(10-10) α-quartz SiO2 bearing 7.6 vicinal OH groups per nm², etch step (*O)2Si(OH)2 + H2O(g) → (*O)Si(OH)3 + *OH (H2O breaking the Si-O back bond, with a neighbouring group of the surface as the proton's relay; once the site has reacted with 1 H2O), in-plane cell area of 1.31 nm² by HSE06-D3(BJ)//r²SCAN+rVV10 (remark: not checked against measurements) → energy of adsorption before reaction (negative = favourable) -0.65 eV, relative energy of the product (separated reactants = 0) 0.09 eV, net energy change from non-interacting reactants to product at the preferred site among those tested -0.31 eV
(110) surface of CuCl, ligand transfer Cl* + HCOOH → HCOO* + HCl, which hands HCOO to a top Cu atom (originally bonded to 3 Cl), cell area 1.60 nm² by HSE06-D3(BJ)//r²SCAN+rVV10 (remark: not checked against measurements; the whole slab distorted, so it may not be the real surface) → adsorption energy of the reactant in the initial state, negative when bound -0.49 eV, ΔE (separated reactants → separated products) 0.85 eV, energy of the adsorbed product state with respect to the separated reactants 0.56 eV, desorption energy of the product molecule 0.30 eV
monoclinic HfO2(-111) surface, hydroxylated to 2.3 terminal OH nm⁻² and 2.3 bridging OH nm⁻², with 2.3 H2O nm⁻², reaction O-H* + SiH3(NiPr2) → O-SiH3* + HNiPr2 (first ligand exchange), surface supercell of 1.31 nm² by HSE06-D3(BJ)//r²SCAN+rVV10 (remark: not checked against measurements) → ΔE_ads before reaction (negative if bound) -0.86 eV, energy of the separated products relative to the separated reactants -0.45 eV, reaction energy from separated reactants to separated products, best site found -1.04 eV
bare InN(10-10), reaction Ga(C2H5)3(g) → Ga(C2H5)2* + C2H5* (dissociative adsorption; Ga(C2H5)2 goes to the N atom and C2H5 to the In atom) at two bonded surface atoms (bare In and bare N), surface supercell of 1.61 nm² by HSE06-D3(BJ)//r²SCAN+rVV10 (remark: not checked against measurements) → ΔE_ads before reaction (negative if bound) -2.36 eV, product energy referenced to the separated reactants -3.07 eV
OH/H-terminated Ge(100)-(2×1), one of each per dimer, with all OH groups on the same side of the dimer row, reaction O-H* + SiCl4 → O-SiCl3* + HCl (first ligand exchange), surface supercell of 1.28 nm² by ωB97M-V//r²SCAN+rVV10 with a CCSD(T) cluster correction (remark: not checked against measurements) → ΔE_ads before reaction (negative if bound) -0.46 eV, energy of the separated products relative to the separated reactants -0.74 eV, pre-desorption reaction energy, from separated reactants to adsorbed products -1.11 eV, desorption energy E_des (gaseous product) 0.37 eV
clean InAs(001) beta2(2x4), reaction H2O(g) → OH* + H* (dissociative adsorption; OH goes to the In atom and H to the As atom) at a threefold atom at the trench's edge and the dimer atom that it bears (bare In and bare As), surface supercell of 2.96 nm² by r²SCAN+rVV10 (remark: not checked against measurements) → ΔE_ads before reaction (negative if bound) -0.83 eV, product energy referenced to the separated reactants -0.20 eV
α-Al2O3(0001) bearing 15.3 bridging OH per nm² (hydroxylated), reaction O-H* + Si(NCO)4 → O-Si(NCO)3* + HNCO (first ligand exchange), simulation cell of area 1.37 nm² by rev-vdW-DF2//r²SCAN+rVV10 (remark: not checked against measurements) → pre-reaction adsorption energy (negative = energetically favorable) -0.83 eV, reaction energy with reactants and products at infinite separation -0.59 eV, overall reaction energy at the most favourable site found (isolated reactants → isolated products) -0.99 eV, pre-desorption reaction energy E_rxn (vs. separated reactants) -1.19 eV, desorption energy of the gaseous byproduct 0.59 eV
bare Si(100), with buckled dimers (p(2×2)), reaction Sn(NMe2)4 → Sn(NMe2)3* + NMe2* (dissociative adsorption), 1.18 nm² cell by r²SCAN+rVV10 (remark: not checked against measurements) → pre-reaction adsorption energy (negative = energetically favorable) -1.83 eV, final-state energy referenced to the separated reactants -5.24 eV, ΔE from isolated reactants to the product in its lowest-energy configuration found -5.59 eV